DFT results

transition state (TS) of the reaction Si(CH3)3(OCH3)(g) + B(OH)(OSiH3)2(g) → Si(CH3)3(OB(OSiH3)2)(g) + CH3OH(g), singlet path; second reactant: a molecular model of boron's hydroxyl; surface modeled: silica by ωB97X-D3(BJ) => d(H–O) of the forming bond 1.03 Å, BO_Mayer(H–O) of the forming bond 0.77
reactant complex of the gas-phase reaction Mo(cyclo[CH2CHCHCHCHCHCH])(CO)2 + SiH3OH → MoH(cyclo[CH2CHCHCHCHCHCH])(OSiH3)(CO)2, singlet; second reactant: a molecular model of a lone silanol, in its smallest model; surface modeled: silica by ωB97X-D3(BJ) => H–O distance (bond broken in the reaction) 0.96 Å, Mayer bond order of the reaction's scissile H–O bond 0.94, r(Mo–H) for the bond made in the reaction 3.75 Å, MBO of the Mo–H bond that forms in the reaction 0.00, r(Mo–O) for the bond made in the reaction 3.48 Å, MBO of the Mo–O bond that forms in the reaction 0.00